DFT results

Formula & Space group & Case & Method & Remark & Result \\
\hline
SiH$_3$OCH$_3$(ads) → SiH$_2$OCH$_3$(ads) + H(ads) on Si-terminated TaSi$_2$(10$\bar{1}$2) & - & - & harmonic transition-state theory on rev-vdW-DF2 & this method missed its lab check on barriers; the surface itself rearranges & base-10 logarithm of the per-site reverse rate constant in s⁻¹ at 300 °C and unit coverages 7.9 \\
amorphous indium zinc oxide with an atomic In:Zn ratio of 1:5 & - & Zn atom (bonded to 4 O; to 5 O without the defect; 3.23 Å from the defect) at interstitial H (charge -1; as a hydroxyl; nearest metals Zn at 2.4 Å, Zn at 2.5 Å, Zn at 2.5 Å, Zn at 2.5 Å and Zn at 2.6 Å) & r²SCAN & not checked against measurements; a learned potential made the glass; it may ionize in a larger cell; metals trap two of the electrons, and in HSE06 such forms are almost never as stable as charge +1; without the cell's charged background, about 0.2 eV higher per unit of positive charge; with the core hole its sign may differ & initial-state Zn 1s binding energy relative to the average for zinc in the defect-free film -0.29 eV; initial-state chemical shift of the Zn 1s XPS binding energy from the same atom's defect-free value 0.21 eV \\
RhI_ads → Rh_ads + I_ads on the (111) surface of rhodium & - & - & r2SCAN+rVV10//rev-vdW-DF2 & this method puts whole depositions too far uphill; the slab's lower magnetic state isn't used & reaction energy at infinite separation of the adsorbed species 0.03 eV \\
InGaZnO$_4$ & P2/m, monoclinic & $\mathrm{Pt_{Ga}}$, cation-ordered cell, M = 1 μB at charge 0, M = 0 μB at charge -1 & DD-r2SCAN & from an extrapolated curve; such barriers missed their lab check, and real ones can be far lower & classical barrier to hole trapping by the defect in charge state -1, from configuration-coordinate curves 0.56 eV \\
monoclinic HfO$_2$ & P2$_1$/c, monoclinic & $\mathrm{Co_{i}}$, charge +3, spin 1, about Ci symmetry, nucleus: Hf with 7 O at 2.02 to 2.22 Å and 1 Co at 2.59 Å, 2.59 Å from the atom with the most spin, mean of 2 alike & DD-PBE0 on HSE06 geometries & - & net spin within the atom's Voronoi cell -0.001 electrons \\
solid Hf(C5H5)2(CH3Se)2 (CH3Se has SMILES C[Se-]) & - & crystal of discrete molecules, P41212, 4 f.u. per primitive cell & rev-vdW-DF2 & - & density 2.517 g/cm^3; lattice constant a 9.494 Å; lattice constant c 14.544 Å; lowest optical phonon frequency at q = 0 14 cm^-1 \\
GeH$_2$(SiH$_3$)-SiH$_3$ + H$_2$O$_2$ reaction in water (Ge–Si bond oxidation, cluster model of SiGe) & - & multistep oxidation in 1 M etchant with 3 extra explicit solvent waters & ωB97M-V/SMD//B3LYP-D4 & this method missed its lab check; in ωB97M-V/SMD it lies below a neighboring minimum, so is no barrier from that side & first transition-state Gibbs energy referenced to infinitely separated reactants (silicon–oxygen bond formation and 2 hydrogen transfers, 25 °C) 100.4 kJ/mol \\
gaseous NiCl2(NH3) & - & name: amminedichloronickel & CCSD(T)//ωB97X-D3(BJ) & not checked against measurements; a ground state's spin is unsure & ionization energy (adiabatic) 9.99 eV \\
Σ = 3 (33$\bar{2}$)_1/($\bar{1}$ $\bar{1}$ 14)_2 asymmetrical [1$\bar{1}$0] tilt boundary in b.c.c. tungsten & - & - & r2SCAN + Landauer transport & this method missed its lab check; may not be converged & specific resistance 1.44 fΩ m²; electron reflection coefficient R (mean), (33$\bar{2}$) side incidence 54.2 %; electron reflection coefficient R (mean), ($\bar{1}$ $\bar{1}$ 14) side incidence 56.3 %; area-normalized Landauer conductance 0.3849 ×10¹⁵ S/m² \\
amorphous HfSiO4 & - & one He atom, at one cell's bottleneck, in a ring of 4 Hf, 2 Si and 6 O atoms, centred 2 Å from the nearest atom of the undisturbed glass, closest contact He to O 2.29 Å, at the transition state & r2SCAN+rVV10 & a learned potential made the glass & QTAIM charge of He -0.02 e; Δr$_{max}$ of the host atoms 0.29 Å; E$_{strain}$ (glass) 0.08 eV \\
phosphorus-doped oxide (PSG) with 1 P per 8 Si (Si$_{32}$P$_4$O$_{74}$ cell) & - & one H2O molecule & transition-state theory on PBE0-D3(BJ) on r2SCAN+rVV10 geometries & not checked against measurements; the glass is a bond-switching model; may hold only below about 10^4 Pa; uncertain by an order of magnitude or more; a real film may be far more permeable; in some cells a lower path may be missing, or one of the path's saddles is unconfirmed, so the barrier may be too low & lg P at 25 °C (permeability P in mol/(m·s·Pa), dilute permeant, median over 5 cells) -20.9 \\
gas-phase reaction BiH2(NCO) → BiH + HNCO & - & - & r2SCAN-D4//PBE0-D3(BJ) & not checked against measurements; spin-orbit coupling is treated only roughly & ΔH$_{rxn}$ at 298 K 18.7 kJ/mol \\